Computed values

| Formula | Space group | System | Theory | Result |
|---|---|---|---|---|
| ScCs2O6Cl | Fm-3m, cubic | - | LDA | density of states within about 0.2 eV of the Fermi level 1.347 states/eV per atom |
| ordered Hf0.5Zr1.5Pd | P4mm, tetragonal | at 2 GPa | MS-B86bl | density of states within about 0.2 eV of the Fermi level 0.661 states/eV per atom |
| SnPtBa | P-6m2, hexagonal | - | LDA | density of states within about 0.2 eV of the Fermi level 0.754 states/eV per atom; mean Fermi velocity 4.485 10⁵ m/s |
| PdNiSn4 | R-3m | on the lattice of CoNiSn4 | r2SCAN+rVV10 | density of states within about 0.2 eV of the Fermi level 0.335 states/eV per atom |
| Pd2Nb | Immm, orthorhombic | at 2 GPa | r²SCAN | density of states within about 0.2 eV of the Fermi level 0.582 states/eV per atom; mean Fermi velocity 5.787 10⁵ m/s |
| Au2SnSb | R-3m | - | r²SCAN | density of states within about 0.2 eV of the Fermi level 0.404 states/eV per atom; mean Fermi velocity 10.36 10⁵ m/s; Drude plasma energy (mean over directions) 8.477 eV; Drude plasma energy (in the basal plane) 8.856 eV; Drude plasma energy (along c) 7.663 eV; resistivity times mean free path, ρλ (mean over directions) 8.726 10⁻¹⁶ Ω m² |
| GaRh2CaSi | I4mm, tetragonal | at 5 GPa | HISS+SOC | density of states within about 0.2 eV of the Fermi level 0.280 states/eV per atom |
| Ti2GeC | R3m, rhombohedral | - | GGA-PBEsol | density of states within about 0.2 eV of the Fermi level 0.456 states/eV per atom; mean Fermi velocity 4.330 10⁵ m/s |
| Heusler AlCu2Ti | - | -1.6% biaxial strain parallel to (001) | HSE | density of states within about 0.2 eV of the Fermi level 0.332 states/eV per atom; mean Fermi velocity 6.395 10⁵ m/s; energy relative to the unstrained cell 2.609 meV/atom; mean in-plane stress, positive in tension -1.998 GPa |
| AgCo2Si2 | P4/mbm, tetragonal | - | GGA-PBEsol | density of states within about 0.2 eV of the Fermi level 0.319 states/eV per atom; shear modulus (Hill average) 87.54 GPa; Young's modulus (Hill average) 230.1 GPa; elastic constant C11 335.6 GPa; elastic constant C12 157.4 GPa; elastic constant C13 113.9 GPa |
| AlRuTi4C2 | P-6m2, hexagonal | - | r²SCAN | density of states within about 0.2 eV of the Fermi level 0.641 states/eV per atom |
| ordered Ge0.5SiSn0.5C | P3m1, trigonal | - | PBEsol+D3(BJ) | density of states within about 0.2 eV of the Fermi level 0.143 states/eV per atom |
| V2Ta | Cmcm, orthorhombic | - | r2SCAN+SOC | density of states within about 0.2 eV of the Fermi level 1.523 states/eV per atom |
| Ga2CuTi | P4/mmm, tetragonal | - | HSE | density of states within about 0.2 eV of the Fermi level 0.293 states/eV per atom; mean Fermi velocity 6.664 10⁵ m/s; shear modulus (Hill average) 74.11 GPa; Young's modulus (Hill average) 185.7 GPa; elastic constant C11 204.9 GPa; elastic constant C12 86.93 GPa |
| V2GaC | P63/mmc | +1.5% biaxial strain in the (0001) plane | optB86b-vdW | density of states within about 0.2 eV of the Fermi level 0.585 states/eV per atom; energy relative to the unstrained cell 5.176 meV/atom; mean in-plane stress, positive in tension 4.658 GPa |
| InZnScLu | I4/mmm, tetragonal | - | HSE | density of states within about 0.2 eV of the Fermi level 0.513 states/eV per atom |
| Sn2GeSi | C2 | +2.4% uniaxial strain along [100] | v2-sregTM | density of states within about 0.2 eV of the Fermi level 0.014 states/eV per atom |
| CoRuAu2 | I-4m2 | - | r2SCAN+SOC | density of states within about 0.2 eV of the Fermi level 0.639 states/eV per atom; largest spin moment on one atom 2.182 μB; largest orbital moment on one atom, in size 0.069 μB |
| Lu2NS | R3m | - | HSE | density of states within about 0.2 eV of the Fermi level 0.342 states/eV per atom; mean Fermi velocity 4.866 10⁵ m/s |
| ZnRh2Zr | Fm-3m, cubic | using the TiRh2Zn cell parameters | rev-vdW-DF2 | density of states within about 0.2 eV of the Fermi level 0.203 states/eV per atom; mean Fermi velocity 5.216 10⁵ m/s |
| ZrHf2Se4Te2 | P3m1, trigonal | at 1 GPa | LAK | density of states within about 0.2 eV of the Fermi level 0.143 states/eV per atom |
| ordered Hf0.5Ti0.5Au | P4mm, tetragonal | at 10 GPa | r²SCAN | density of states within about 0.2 eV of the Fermi level 0.460 states/eV per atom; mean Fermi velocity 4.778 10⁵ m/s |
| BaRhAl6 | P4/mmm | - | HSE | density of states within about 0.2 eV of the Fermi level 0.344 states/eV per atom |
| SrPdIn | C2/m | - | SG4 | density of states within about 0.2 eV of the Fermi level 0.593 states/eV per atom |
| MnHf2 | I4/mmm, tetragonal | - | r2SCAN+rVV10 | density of states within about 0.2 eV of the Fermi level 1.125 states/eV per atom; mean Fermi velocity 2.850 10⁵ m/s |
| ZnAu2 | Cmc21, orthorhombic | using the Au2Al cell parameters | r²SCAN | density of states within about 0.2 eV of the Fermi level 0.299 states/eV per atom; Drude plasma energy (mean over directions) 7.659 eV; resistivity times mean free path, ρλ (mean over directions) 9.757 10⁻¹⁶ Ω m² |
| Pb2Te3 | R-3m, rhombohedral | - | r²SCAN | density of states within about 0.2 eV of the Fermi level 0.772 states/eV per atom |
| GaAu6Hf | P4/mmm, tetragonal | - | LAK | density of states within about 0.2 eV of the Fermi level 0.338 states/eV per atom |
| L12 SnNi3 | Pm-3m, cubic | - | AM05 | density of states within about 0.2 eV of the Fermi level 0.699 states/eV per atom; mean Fermi velocity 1.530 10⁵ m/s; Drude plasma energy (mean over directions) 1.765 eV; resistivity times mean free path, ρλ (mean over directions) 26.44 10⁻¹⁶ Ω m² |
| W2Ta2CN3 | P3m1, trigonal | - | PBEsol+SOC | density of states within about 0.2 eV of the Fermi level 0.251 states/eV per atom |
| Mn2B2Si | Cmmm, orthorhombic | -1.6% biaxial strain parallel to (001) | SCAN+rVV10 | density of states within about 0.2 eV of the Fermi level 0.300 states/eV per atom; energy relative to the unstrained cell 10.62 meV/atom; mean in-plane stress, positive in tension -11.79 GPa |
| Mo6NbTi | Amm2, orthorhombic | - | r²SCAN | density of states within about 0.2 eV of the Fermi level 0.557 states/eV per atom |